crystal  case  theory  remark  result
dried amorphous SiO2, with strained, exposed Si and 1.4 free OH per nm²  N atom (bonded to 2 C and Hf, and to Si of the surface) of intact adsorbed Hf(NEtMe)4, coverage 0.69 per nm²  PBEsol ΔSCF on r2SCAN+rVV10 geometries  not checked against measurements; one small patch, and a learned potential made the glass; the surface is metastable, as it has a lower form; at best metastable, as a reacted form is lower  N 1s core-electron binding energy (CEBE) relative to that of N with 2 C and one Hf as bonded neighbors in the free TEMAH molecule 1.96 eV
(0001)-oriented β-Si₃N₄ with surface concentrations of 6.0 × 10¹⁴ NH₂/cm² and 6.0 × 10¹⁴ NH/cm²  N atom (in ClH7HfN3Si; bonded to 2 H, Si and Hf) of the adsorbed product of the step Hf-N-H* + SiH2Cl2 → Hf-N-SiH2Cl* + HCl (earlier: HfCl4 binds at N-H and loses Cl as HCl, then NH3 replaces the grafted group's Cl with NH2, releasing HCl (three times)), adsorbed at a surface density of 0.67 × 10¹⁴ per cm²  PBEsol ΔSCF on r2SCAN+rVV10 geometries  not checked against measurements; the product may have lower forms  N 1s XPS peak shift in binding energy, referenced to N with 3 bonded H neighbours in NH₃ vapour -3.48 eV
aluminum nitride (AlN)  complex of interstitial N and Ge substituting for Al, charge -2, atom: N with 1 Ge at 1.76 Å and 4 Al at 2.03 to 2.09 Å, part of the defect  r2SCAN ΔSCF  such values missed their lab check  N 1s binding energy shift with respect to the pristine bulk -2.42 eV; initial-state contribution to the N 1s core-level shift relative to the perfect crystal -2.09 eV; core-hole screening component of the nitrogen 1s XPS chemical shift vs. the defect-free crystal -0.33 eV
Ru(0001) surface with a 1/4 ML p(2×2) oxygen adlayer in hcp hollow sites  N atom (bonded to 2 H and N; donating an H bond to O) of intact adsorbed N2H4, adsorbed at a surface density of 0.99 × 10¹⁴ per cm²  PBEsol ΔSCF on r2SCAN+rVV10 geometries  not checked against measurements  binding-energy shift ΔE_B of the N 1s level from that of N bound to 2 H and one N in gaseous N₂H₄ after addition of the adsorbate-free surface's work function φ -1.37 eV
bare Si(100), with buckled dimers (p(2×2))  N atom (bonded to H and 2 C) of intact adsorbed pyrrole, coverage 0.85 per nm²  HSE06 ΔSCF on r2SCAN+rVV10 geometries  not checked against measurements  core-level N 1s binding-energy shift (relative to N bonded to H and 2 C in gaseous pyrrole) -2.57 eV
HfO₂(-111) (monoclinic, clean surface)  N atom (bonded to 2 H and N, and to Hf of the surface) of intact adsorbed N2H4, adsorbed at a surface density of 0.76 × 10¹⁴ per cm²  HSE06 ΔSCF on r2SCAN+rVV10 geometries  not checked against measurements  N 1s core-level shift with respect to N bound to 2 H and another N in gaseous N₂H₄ 1.17 eV
bare α-Al₂O₃ (0001) substrate  N atom (bonded to H and 2 Si, and to Al of the surface) of intact adsorbed SiMe3(NHSiMe3), adsorbed at a surface density of 0.73 × 10¹⁴ per cm²  PBEsol ΔSCF on r2SCAN+rVV10 geometries  not checked against measurements  core-level N 1s binding-energy shift (relative to N bonded to H and 2 Si in gaseous SiMe3(NHSiMe3)) 1.21 eV
c-boron nitride  N on the B site, charge +2, atom: N with 4 N at 1.52 Å, part of the defect  PBEsol ΔSCF on r2SCAN geometries  such values missed their lab check; less sure, as charge may have moved towards the hole  N 1s binding energy shift with respect to the pristine bulk 7.93 eV
gallium(III) nitride (GaN)  complex of a H interstitial defect and Mg substituting for Ga, charge 0, atom: N with 1 H at 1.03 Å, 3 Ga at 2.02 to 2.03 Å and 1 Mg at 2.16 Å, 1.0 Å from the defect  r2SCAN ΔSCF  such values missed their lab check  N 1s binding energy shift with respect to the pristine bulk 1.12 eV; initial-state contribution to the N 1s core-level shift relative to the perfect crystal 0.72 eV; core-hole screening component of the nitrogen 1s XPS chemical shift vs. the defect-free crystal 0.40 eV
clean (111) surface of rhodium  N atom (bonded to 2 C and Sn, and to Rh of the surface; one of 2 alike) of intact adsorbed Sn(NMe2)4, adsorbed at a surface density of 1.01 × 10¹⁴ per cm²  r2SCAN ΔSCF on r2SCAN+rVV10 geometries  not checked against measurements; partly dissociated, with a bond stretched by over 18%; at best metastable, as a reacted form is lower  N 1s binding energy shift with respect to N bound to 2 C and one Sn in gas-phase TDMASn after adding the work function of the adsorbate-free surface -0.68 eV; initial-state N 1s binding-energy shift vs. N bound to 2 C and Sn in Sn(NMe2)4(g), with the adsorbate-free surface's work function added 1.99 eV; final-state (screening) part of the N 1s shift (relative to N bonded to 2 C and Sn in gaseous Sn(NMe2)4, after adding the adsorbate-free surface's work function) -2.67 eV
bare, unpassivated NiSi(010) (space group No. 62, Pnma setting, b shortest)  N atom (in H7NSi3; bonded to 3 Si, and to Si of the surface) of reacted trisilylamine (split into H7NSi3 (on Ni and Si), H (on Si) and H (on Ni)), adsorbed at a surface density of 0.89 × 10¹⁴ per cm²  r2SCAN ΔSCF on r2SCAN+rVV10 geometries  not checked against measurements; the thin slab distorts; the surface is metastable, as it has a lower form; other products may be lower  XPS chemical shift of N 1s vs. N bonded to 3 Si in SiH₃(NSi₂H₆)(g) (adsorbate-free surface work function added) -0.74 eV; initial-state N 1s CLS vs N bonded to 3 Si in SiH₃(NSi₂H₆)(g), after adding Φ of the adsorbate-free surface 1.93 eV; screening contribution to the N 1s binding energy shift with respect to N bound to 3 Si in gaseous SiH₃(NSi₂H₆), with the work function of the adsorbate-free surface added -2.67 eV
Si₃N₄ on polar Al₀.₂₅Ga₀.₇₅N surfaces  N atom (bonded to 3 Si at 1.61 to 1.73 Å; 3.4 Å from the defect's centre; 5.6 Å into the amorphous Si3N4 from the interface at the N face (000-1) of Al0.25Ga0.75N) at an N vacancy (charge 0; spin moment 1 μB; 3.4 Å into the amorphous Si3N4 from the interface at the metal face (0001) of Al0.25Ga0.75N) in a stack  PBEsol ΔSCF on HSE06 geometries  atoms' shifts narrowly missed their lab check; one small model of the interface; the mean of any spin-split line; includes this model's interface dipole  N 1s XPS chemical shift relative to the average binding energy inside defect-free Al₀.₂₅Ga₀.₇₅N -0.16 eV
SiO2 on the polar faces of GaN  N atom (bonded to 4 Ga at 1.94 to 2.05 Å; 2.0 Å from the defect's centre; 1.2 Å into the GaN from the interface at the Ga face (0001) of GaN) at a Ga dangling bond (backed by three N) (charge 0; spin moment 1 μB; 0.6 Å into the GaN from the interface at the Ga face (0001) of GaN) in a stack  r2SCAN ΔSCF on HSE06 geometries  atoms' shifts narrowly missed their lab check; one small model of the interface; the mean of any spin-split line  change in the same atom's N 1s binding energy on introducing the defect -0.06 eV
sinoite (disilicon dinitride oxide)  silicon–oxygen divacancy, charge -2, atom: N with 2 Si at 1.62 Å, 1.9 Å from the defect  PBEsol ΔSCF on r2SCAN geometries  such values missed their lab check  N 1s binding energy shift with respect to the pristine bulk -4.00 eV
clean (001) face of TiSi₂ in the C54 structure  N atom (bonded to 2 C and Hf, and to Ti of the surface; one of 2 alike) of intact adsorbed Hf(NMe2)4, adsorbed at a surface density of 0.64 × 10¹⁴ per cm²  r2SCAN ΔSCF on r2SCAN+rVV10 geometries  not checked against measurements; the thin slab distorts; the surface is metastable, as it has a lower form  BE(N 1s) + Φ(adsorbate-free surface) − BE(N 1s, N bonded to 2 C and Hf in Hf(NMe2)4 gas) -0.86 eV; initial-state N 1s CLS (ref.: N bonded to 2 C and Hf in gas-phase TDMAHf, work function Φ of the adsorbate-free surface added) 1.21 eV; final-state (screening) part of the N 1s shift (relative to N bonded to 2 C and Hf in gaseous Hf(NMe2)4, after adding the adsorbate-free surface's work function) -2.07 eV